{"formula": "tetragonal PbTiO3", "sg": "P4mm", "xc": "AM05", "calculated largest spacing between adjacent energy levels near the Fermi level [eV]": 1.768, "calculated HOMO-LUMO energy gap ΔEHL [eV]": 1.768}